* K2Au2ZrTe4 [#21], ordering with C222 symmetry, 100% of pairs unlike: B1WC calculated band gap 1.73 eV
* Al2SiO5 [#63]: DFT (r2SCAN) energy of formation -3.10 eV per atom [expt.: Al2SiO5 (sillimanite, Pnma): formation enthalpy = -623.7 kcal/mol (291 K)]
* BaMn2PSb [I4mm], spins alternating (110) planes: DFT (PBEsol) density 6.409 g/cm³, mean distance to the nearest neighbour 2.507 Å
* Nb3W6Ta2Mo [Immm], at 3 GPa: hybrid DFT (HSE06) density of states within about 0.4 eV of the Fermi level 0.496 states/eV per atom
* Ru2AgCu4 [#160], +1.5% (0001) biaxial strain: DFT (PBEsol) volume 13.1 Å³ per atom
* Hf2TaS2Se4 [P3m1], +1.6% uniaxial strain along [0001]: r2SCAN+rVV10 mean transverse strain -0.079 %
* In6TeSe2S3 [P3m1], -1% uniaxial strain along [11-20]: HSE06+D3 lattice constant a 3.999 Å, lattice constant c 25.60 Å, density 5.048 g/cm³, mean distance to the nearest neighbour 2.609 Å, shortest distance from In to its first shell of neighbours 2.542 Å, longest distance from In to its first shell of neighbours 2.798 Å
* Mg2CdZnTe4 [I-42m]: DFT (PBEsol) hole mass (harmonic mean over directions) 0.310 m_e, energy relative to the P-4m2 order -4.261 meV/atom
* FeIr6Cu [#123]: DFT (PBEsol) density of states within about 0.2 eV of the Fermi level 1.323 states/eV per atom, spin polarisation near the Fermi level 19.06 %, largest spin moment on one atom 2.410 μB
* BaPd [#62]: DFT (PBEsol) volume 29.4 Å³ per atom
* Ti3Pd2NiGa2Al [#38]: SevenNet-0 (machine-learned potential) (remark: doubtful: it relaxed to a cell whose proportions differ from the given one's by over 8%) energy of formation -0.65 eV per atom
* AlB3NP3 [#6]: GFN1-xTB (tight binding) density of states within about 0.2 eV of the Fermi level 0.042 states/eV per atom